Calculated properties

monoclinic HfO2 (P21/c), Pd on Hf's site, net spin 1 μB at charge -1 and 0 μB at charge -2, in a metastable form at charge -1 by r2SCAN (remark: a lower electronic state was found; the carrier changes its orbital on the way; from an extrapolated curve; such barriers missed their lab check, and real ones can be far lower) -> classical capture barrier from the configuration-coordinate curves (electron capture at charge -1) 0.34 eV
corundum (Al2O3), oxygen monovacancy, net spin moment: 1 μB for charge -1, 0 μB for charge -2 by HSE06 (remark: one charge is never the lowest (negative U); such barriers missed their lab check, and real ones can be far lower) -> classical capture barrier from the configuration-coordinate curves (electron capture at charge -1) 0.24 eV, Marcus capture barrier (electron capture at charge -1) 0.22 eV
β-Ga2O3 (C2/m, monoclinic), nitrogen-on-oxygen substitution, O site with 4 Ga ligands, mean bond length 2.01 Å, net spin moment 1 μB when the charge is 0 and 0 μB when it is -1, metastable geometry at charge 0 by HISS (remark: the host also self-traps holes; from an extrapolated curve; such barriers missed their lab check, and real ones can be far lower) -> classical capture barrier from the configuration-coordinate curves (hole capture at charge -1) 0.29 eV
monoclinic InGaZnO4 (P2/m, monoclinic), mercury-on-gallium substitution, cation-ordered structure, total magnetic moment 1 μB for q = 0 and 0 μB for q = -1 by r2SCAN (remark: such barriers missed their lab check, and real ones can be far lower) -> classical capture barrier from the configuration-coordinate curves (electron capture at charge 0) 0.10 eV
Si, substitutional nitrogen impurity, net spin moment: 1 μB for charge 0, 0 μB for charge -1 by DD-r2SCAN (remark: from an extrapolated curve; such barriers missed their lab check, and real ones can be far lower) -> classical capture barrier from the configuration-coordinate curves (hole capture at charge -1) 0.38 eV
wurtzite GaN (P63mc), As on Ga's site, net spin 0 μB at charge +2 and 1 μB at charge +1 by DD-r2SCAN (remark: one charge is never the lowest (negative U); such barriers missed their lab check, and real ones can be far lower) -> classical capture barrier from the configuration-coordinate curves (hole capture at charge +1) 0.41 eV
hexagonal La2O3 (P-3m1), Zn on La's site, net spin 0 μB at charge -1 and 1 μB at charge -2 by HISS (remark: one charge is never the lowest (negative U); one vibration describes it poorly; from an extrapolated curve; such barriers missed their lab check, and real ones can be far lower) -> classical capture barrier from the configuration-coordinate curves (electron capture at charge -1) 0.31 eV, Marcus capture barrier (electron capture at charge -1) 0.27 eV
β-Si3N4, hydrogen–boron complex (H_i–B_Si), μ_tot(q = -1) = 1 μB, μ_tot(q = -2) = 0 μB, q = -2 in a metastable atomic configuration by HISS (remark: one charge is never the lowest (negative U); it has rearranged away from the named sites; the pair isn't bound at some charges; one vibration describes it poorly; from an extrapolated curve; such barriers missed their lab check, and real ones can be far lower) -> classical capture barrier from the configuration-coordinate curves (hole capture at charge -2) 0.98 eV
alpha-quartz SiO2 (P3221), B on Si's site next to a vacancy of O, net spin 0 μB at charge +1 and 1 μB at charge 0, in a metastable form at charge 0 by DD-r2SCAN (remark: one vibration describes it poorly; from an extrapolated curve; such barriers missed their lab check, and real ones can be far lower) -> classical capture barrier from the configuration-coordinate curves (electron capture at charge +1) 0.03 eV, Marcus capture barrier (electron capture at charge +1) 0.00 eV
4H-SiC (P63mc), Cu on Si's site, on the hexagonal site of Si, net spin 2 μB at charge +1 and 3 μB at charge 0 by r2SCAN (remark: the spin is unsure; one charge would lose its carrier to a band; such barriers missed their lab check, and real ones can be far lower) -> classical capture barrier from the configuration-coordinate curves (hole capture at charge 0) 0.04 eV, Marcus capture barrier (hole capture at charge 0) 0.04 eV
zinc-blende SiGe (F-43m), interstitial W, an ordered alloy, net spin 1 μB at charge +1 and 0 μB at charge 0 by DD-r2SCAN (remark: from an extrapolated curve; such barriers missed their lab check, and real ones can be far lower) -> classical capture barrier from the configuration-coordinate curves (hole capture at charge 0) 0.11 eV
wurtzite AlN (P63mc), N on Al's site, net spin 0 μB at charge +2 and 1 μB at charge +1 by HSE06 (remark: a lower electronic state was found; the carrier changes its orbital on the way; such barriers missed their lab check, and real ones can be far lower) -> classical capture barrier from the configuration-coordinate curves (hole capture at charge +1) 0.04 eV
tetragonal HfSiO4 (I41/amd, tetragonal), oxygen monovacancy, net spin moment: 0 μB for charge 0, 1 μB for charge -1 by HISS (remark: one charge is never the lowest (negative U); the carrier changes its orbital on the way; from an extrapolated curve; such barriers missed their lab check, and real ones can be far lower) -> classical capture barrier from the configuration-coordinate curves (electron capture at charge 0) 0.04 eV
monoclinic ZrO2 (P21/c), Li on Zr's site, net spin 1 μB at charge -2 and 0 μB at charge -3 by HISS (remark: one charge is never the lowest (negative U); the host also self-traps holes; from an extrapolated curve; such barriers missed their lab check, and real ones can be far lower) -> classical capture barrier from the configuration-coordinate curves (hole capture at charge -3) 0.02 eV
zinc-blende InP (F-43m), Ir on In's site, net spin 1 μB at charge +1 and 2 μB at charge 0 by r2SCAN (remark: the spin is unsure; from an extrapolated curve; such barriers missed their lab check, and real ones can be far lower) -> classical capture barrier from the configuration-coordinate curves (electron capture at charge +1) 0.17 eV, classical capture barrier from the configuration-coordinate curves (hole capture at charge 0) 0.34 eV
Ge, manganese at an interstitial site, net spin moment: 5 μB for charge +2, 4 μB for charge +1 by DD-r2SCAN (remark: the carrier changes its orbital on the way; from an extrapolated curve; such barriers missed their lab check, and real ones can be far lower) -> classical capture barrier from the configuration-coordinate curves (electron capture at charge +2) 0.27 eV
zinc-blende GaAs (F-43m), vacancy of As, net spin 0 μB at charge +3 and 1 μB at charge +2 by HSE06 (remark: one charge is never the lowest (negative U); such barriers missed their lab check, and real ones can be far lower) -> classical capture barrier from the configuration-coordinate curves (hole capture at charge +2) 0.02 eV, Marcus capture barrier (hole capture at charge +2) 0.02 eV
ZnO, nitrogen-on-oxygen substitution, net spin moment: 2 μB for charge +1, 1 μB for charge 0 by HSE06 (remark: one charge is never the lowest (negative U); from an extrapolated curve; such barriers missed their lab check, and real ones can be far lower) -> classical capture barrier from the configuration-coordinate curves (electron capture at charge +1) 0.41 eV
CuAu-I ordered InGaAs2 (P-4m2, tetragonal), platinum-on-gallium substitution, net spin moment: 1 μB for charge 0, 0 μB for charge -1 by DD-r2SCAN (remark: from an extrapolated curve; such barriers missed their lab check, and real ones can be far lower) -> classical capture barrier from the configuration-coordinate curves (hole capture at charge -1) 0.29 eV
bixbyite In2O3 (Ia-3), P on O's site, net spin 1 μB at charge +2 and 0 μB at charge +1 by HSE06 (remark: it has rearranged away from the named sites; one charge is never the lowest (negative U); such barriers missed their lab check, and real ones can be far lower) -> classical capture barrier from the configuration-coordinate curves (electron capture at charge +2) 0.01 eV, Marcus capture barrier (electron capture at charge +2) 0.02 eV